* (01-15) rhombohedral Mg<sub>2</sub>TeSe surface [#160]: r²SCAN (remark: may be polar) E<sub>surf</sub> 0.6 J/m²
* tetragonal Hf<sub>3</sub>Tc<sub>2</sub>Pd [#123]: r²SCAN volume per atom 18 Å³/atom
* trigonal Tl<sub>4</sub>Au<sub>6</sub>Se<sub>5</sub> [#157]: r2SCANh ΔH<sub>f</sub> -0.3 eV atom⁻¹
* monoclinic K<sub>16</sub>TlBi<sub>7</sub>Cl<sub>40</sub> [#8]: HSEsol volume per atom 27 Å³/atom